Simulation summary

Task: estimate the DFT (PBEsol) result for Pb incorporated on the Ir sublattice (PbIr) in rhombohedral IrSr4O6 (space group R-3c) (1 in 4).
Answer: net spin moment of the cell 3 μB and largest spin moment on one atom 0.561 μB

Task: estimate the optB88-vdW result for Rh incorporated on the vanadium sublattice (Rh_V) in cubic Pd3V (space group Pm-3m) (1 in 8) (remark: doubtful).
Answer: net spin moment of the cell 8.689 μB